Q: What does rev-vdW-DF2//r²SCAN+rVV10 give for MeOH adsorbed on Si(100)-(2×1), with one H on each dimer atom (coverage 0.85 × 10¹⁴ cm⁻², molecular state) (remark: not checked against measurements)?
A: The adsorption energy (negative if bound) is -0.27 eV.

Q: What does rev-vdW-DF2//r²SCAN+rVV10 give for Br2 adsorbed on fluorinated monoclinic HfO2(-111), with 18.3 F per nm² (coverage 0.76 per nm², intact) (remark: not checked against measurements; the surface is metastable, as it has a lower form)?
A: The adsorption energy (negative if bound) is -0.32 eV.

Task: estimate the rev-vdW-DF2 result for CH3Cl adsorbed on W(110) (remark: this method missed its lab check).
Answer: adsorption energy E_ads (negative = bound) -0.66 eV and formation energy w.r.t. CH4(g) + HCl(g) + H2(g) 0.19 eV

Q: What does optB88-vdW//rev-vdW-DF2 give for H2O adsorbed on Al-terminated γ-TiAl(110) (remark: the same calculation in rev-vdW-DF2 missed its lab check)?
A: The adsorption energy E_ads (negative = bound) is -0.54 eV.

Task: estimate the HSE06-D3//r²SCAN+rVV10 result for MeOH adsorbed on fluorinated α-Al2O3(0001), with 15.3 bridging F per nm² (coverage 0.73 × 10¹⁴ cm⁻², molecular state) (remark: not checked against measurements).
Answer: adsorption energy (negative if bound) -0.23 eV

Q: What does r²SCAN+rVV10 in VASP give for SiMe3(NMe2) adsorbed on hydroxylated rutile SnO2(110), with 4.7 terminal OH and 4.7 bridging OH per nm² (coverage 0.78 per nm², intact) (remark: not checked against measurements; depends on the slab's thickness)?
A: The adsorption energy (negative if bound) is -0.80 eV.

Task: estimate the RPBE//rev-vdW-DF2 result for MoOCl4 adsorbed on Mo(110) precovered with 5.3 NH per nm² (1.12 nm² cell) (remark: the same calculation in rev-vdW-DF2 missed its lab check on clean surfaces; the layer rearranges into a higher form than its reference, and a lower one may exist; a pose with a barely broken bond is lower; an adsorbed state may be short-lived; it may split as it lands).
Answer: adsorption energy E_ads (negative = bound) -3.25 eV and E_ads − E_ads(clean surface), positive if weaker 0.63 eV

Q: What does rev-vdW-DF2//r²SCAN+rVV10 give for aniline adsorbed on a free monolayer of MoS2 (coverage 0.72 × 10¹⁴ cm⁻², molecular state) (remark: not checked against measurements)?
A: The adsorption energy (negative if bound) is -0.61 eV.

Task: estimate the RPA+rSE@PBEsol//r²SCAN+rVV10 result for acetic acid adsorbed on bare Ge(100), with buckled dimers (p(2×2)) (coverage 0.78 per nm², intact) (remark: this method missed its lab check).
Answer: adsorption energy (negative if bound) -0.90 eV

Task: estimate the r²SCAN+rVV10 result for EtSH adsorbed on fluorinated rutile TiO2(110), with 5.2 terminal F and 5.2 bridging F per nm² (coverage 0.87 per nm², intact) (remark: not checked against measurements; depends on the slab's thickness; the surface is metastable, as it has a lower form).
Answer: adsorption energy (negative if bound) -0.45 eV

Q: What does RPA+rSE@PBEsol//r²SCAN+rVV10 give for MeOH adsorbed on amorphous SiO2 with 4.1 OH per nm² (coverage 0.69 × 10¹⁴ cm⁻², molecular state) (remark: the same calculation in CCSD(T)-corrected RPA+rSE missed its lab check; one small patch, and a learned potential made the glass; the surface is metastable, as it has a lower form)?
A: The adsorption energy (negative if bound) is -0.86 eV.

Task: estimate the r²SCAN+rVV10 result for MeSO3H adsorbed on bare Cu(111) (coverage 1.14 per nm², intact) (remark: this method missed its lab check).
Answer: adsorption energy (negative if bound) -0.71 eV

Q: What does optB88-vdW//rev-vdW-DF2 give for HN(CH3)2 adsorbed on Al/Ni-terminated NiAl(110) (remark: the same calculation in rev-vdW-DF2 missed its lab check)?
A: The adsorption energy E_ads (negative = bound) is -1.16 eV and the formation energy w.r.t. CH4(g) + NH3(g) + H2(g) is 0.72 eV.

Task: estimate the RPBE-D3//r²SCAN+rVV10 result for O3 adsorbed on the clean β-Ga2O3(010) surface (coverage 0.73 × 10¹⁴ cm⁻², molecular state) (remark: the program warned about an electronic state; the gap nearly closes, so it's sensitive to the cell and method; the surface is metastable, as it has a lower form).
Answer: adsorption energy (negative if bound) -1.43 eV

Task: estimate the rev-vdW-DF2//r²SCAN+rVV10 result for AlEt3 adsorbed on β-Si3N4(0001) with 6.0 NH2 and 6.0 NH per nm² (coverage 0.67 per nm², intact) (remark: not checked against measurements; counts from the monomer, though the vapour can be largely dimers).
Answer: adsorption energy (negative if bound) -1.42 eV

Task: estimate the RPBE-D3//r²SCAN+rVV10 result for HF on a fluorinated bixbyite In2O3(111) slab with 10.1 surface F per nm² (coverage 0.56 × 10¹⁴ cm⁻², molecular state) (remark: not checked against measurements; one of several forms of this termination).
Answer: adsorption energy (negative if bound) -0.77 eV

Task: estimate the rev-vdW-DF2//r²SCAN+rVV10 result for NMe3 adsorbed on bare α-MoO3(010) (coverage 0.77 × 10¹⁴ cm⁻², molecular state) (remark: the gap nearly closes, so it's sensitive to the cell and method).
Answer: adsorption energy (negative if bound) -0.59 eV

Q: What does RPBE//rev-vdW-DF2 give for CO2 on Si-terminated tetragonal MoSi2(112) with 12.1 preadsorbed O atoms per nm² (A = 1.24 nm²) (remark: the same calculation in rev-vdW-DF2 missed its lab check on clean surfaces; the surface itself rearranges; the layer has a lower arrangement that the search missed; may include a further rebuilding of the surface)?
A: The adsorption energy E_ads (negative = bound) is 0.09 eV.

Q: What does optB88-vdW//rev-vdW-DF2 give for SiH3I adsorbed on the Co/Si-terminated CoSi(100) surface (remark: the same calculation in rev-vdW-DF2 missed its lab check; some starts fell apart, so it may be short-lived)?
A: The adsorption energy E_ads (negative = bound) is -1.96 eV and the formation energy w.r.t. SiH4(g) + HI(g) + H2(g) is -2.63 eV.

Task: estimate the rev-vdW-DF2 result for Ru(acac)3 adsorbed on Ru(0001) precovered with 5.7 NH per nm² (1.59 nm² cell, acac: acetylacetonate) (remark: this method missed its lab check on clean surfaces).
Answer: adsorption energy E_ads (negative = bound) -1.76 eV and E_ads − E_ads(clean surface), positive if weaker 1.39 eV

Q: What does ωB97M-V//r²SCAN+rVV10 give for Si2H6 adsorbate on 4H-SiC(0001) with a complete Si–OH termination layer (coverage 1.02 × 10¹⁴ cm⁻², molecular state) (remark: not checked against measurements; an idealized termination)?
A: The adsorption energy (negative if bound) is -0.33 eV.

Task: estimate the optB88-vdW//rev-vdW-DF2 result for surface-bound CH3F on PtSi (011) in the b < a < c axis setting, Si-terminated (remark: the same calculation in rev-vdW-DF2 missed its lab check).
Answer: adsorption energy E_ads (negative = bound) -0.26 eV and formation energy w.r.t. CH4(g) + HF(g) + H2(g) 0.81 eV

Q: What does r²SCAN+rVV10 give for HBr on bare CoSi2(111) terminated by a Si-Co-Si trilayer (coverage 0.91 × 10¹⁴ cm⁻², molecular state) (remark: not checked against measurements; at best metastable, as a reacted form is lower in r2SCAN+rVV10)?
A: The adsorption energy (negative if bound) is -0.23 eV.

Task: estimate the optB88-vdW//rev-vdW-DF2 result for BH2OC(CH3)(CHC(CH3)(O)) adsorbed on Co(0001) (remark: the same calculation in rev-vdW-DF2 missed its lab check).
Answer: adsorption energy E_ads (negative = bound) -1.47 eV and E_f (vs. BH3(g), H2O(g), CH4(g), H2(g)) 2.01 eV